Calculated properties

Calculations on a Bi dopant on a Si site in 4H-SiC (4H polytype, hexagonal (h) Si site, charge +1, no free-carrier scattering, 1e20 defects/cm³, averaged over directions) with PBEsol (partly with r2SCAN force constants) + T-matrix and Boltzmann transport (remark: the same calculation in r2SCAN missed its lab check on dopants that give free carriers; the defect's scattering is probably a little low; from a small supercell, whose images affect the defect strongly) yield a 200 K lattice thermal conductivity of 168 W/m-K, a 400 K lattice thermal conductivity of 104 W/m-K and a 600 K lattice thermal conductivity of 76.5 W/m-K.
Calculations on a Se dopant on a N site in AlN (charge -1, no free-carrier scattering, 1e20 defects/cm³, averaged over directions) with r2SCAN + T-matrix and Boltzmann transport (remark: this method missed its lab check on dopants that give free carriers; the defect's scattering is probably a little low) yield a 200 K lattice thermal conductivity of 165 W/m-K, a 400 K lattice thermal conductivity of 92.3 W/m-K and a 600 K lattice thermal conductivity of 68.3 W/m-K.
Calculations on a C dopant on an In site in bixbyite In2O3 in Ia-3 (C2-symmetric In site, charge +1, C relaxed off the site, like an interstitial beside a vacancy, no free-carrier scattering, 1e20 defects/cm³) with r2SCAN + T-matrix and Boltzmann transport (remark: this method missed its lab check on dopants that give free carriers; the defect's scattering is probably a little low; rough, as an atom is too loosely held to be harmonic) yield a 200 K lattice thermal conductivity of 12.9 W/m-K, a 400 K lattice thermal conductivity of 7.13 W/m-K and a 600 K lattice thermal conductivity of 5.18 W/m-K.
With HSE06 (partly with r2SCAN force constants) + T-matrix and Boltzmann transport, we obtain for a Zn interstitial defect in Si (neutral, 1e20 defects/cm³) (remark: the same calculation in r2SCAN missed its lab check; from a small supercell, whose images affect the defect strongly) a 200 K lattice thermal conductivity of 116 W/m-K, a 400 K lattice thermal conductivity of 62.8 W/m-K and a 600 K lattice thermal conductivity of 44.4 W/m-K.
With PBEsol (partly with r2SCAN force constants) + T-matrix and Boltzmann transport, we obtain for a P dopant on a N site in beta-Si3N4 (6h N site, neutral, P relaxed off the site, 1e20 defects/cm³, averaged over directions) (remark: the same calculation in r2SCAN missed its lab check; may not be converged in the phonon mesh; this method makes the pure crystal's conductivity far too high) a 200 K lattice thermal conductivity of 121 W/m-K, a 400 K lattice thermal conductivity of 65.4 W/m-K and a 600 K lattice thermal conductivity of 45.7 W/m-K.
Calculations on interstitial N in cubic BAs in F-43m (charge -1, no free-carrier scattering, 1e20 defects/cm³) with r2SCAN + T-matrix and Boltzmann transport (remark: this method missed its lab check on dopants that give free carriers; rough, as an atom is too loosely held to be harmonic) yield a 200 K lattice thermal conductivity of 269 W/m-K, a 400 K lattice thermal conductivity of 173 W/m-K and a 600 K lattice thermal conductivity of 136 W/m-K.
With r2SCAN + T-matrix and Boltzmann transport, we obtain for Be on In's site in ZnInGaO4 in R3m (ordered model, charge -1, Be relaxed off the site, no free-carrier scattering, 1e20 defects/cm³, averaged over directions) (remark: this method missed its lab check on dopants that give free carriers; the defect's scattering is probably a little low; the real, disordered material conducts heat much less well) a 200 K lattice thermal conductivity of 32.9 W/m-K, a 400 K lattice thermal conductivity of 14.9 W/m-K and a 600 K lattice thermal conductivity of 9.83 W/m-K.
With r2SCAN + T-matrix and Boltzmann transport, we obtain for N on O's site in alpha-Ga2O3 in R-3c (charge -1, no free-carrier scattering, 1e20 defects/cm³, averaged over directions) (remark: this method missed its lab check on dopants that give free carriers; the defect's scattering is probably a little low) a 200 K lattice thermal conductivity of 27.1 W/m-K, a 400 K lattice thermal conductivity of 11.5 W/m-K and a 600 K lattice thermal conductivity of 7.45 W/m-K.
With PBEsol (partly with r2SCAN force constants) + T-matrix and Boltzmann transport, we obtain for a Mn dopant on a Ga site in GaN (neutral, 4 unpaired electrons, 1e20 defects/cm³, averaged over directions) (remark: the same calculation in r2SCAN missed its lab check; leaves out scattering by the defect's spin or reorientation; from a small supercell, whose images affect the defect strongly; sensitive to a small gap between the defect's levels) a 200 K lattice thermal conductivity of 189 W/m-K, a 400 K lattice thermal conductivity of 104 W/m-K and a 600 K lattice thermal conductivity of 72.5 W/m-K.
Calculations on a N interstitial defect in zinc blende BP in F-43m (charge +1, no free-carrier scattering, 1e20 defects/cm³) with r2SCAN + T-matrix and Boltzmann transport (remark: this method missed its lab check on dopants that give free carriers) yield a 200 K lattice thermal conductivity of 309 W/m-K, a 400 K lattice thermal conductivity of 143 W/m-K and a 600 K lattice thermal conductivity of 101 W/m-K.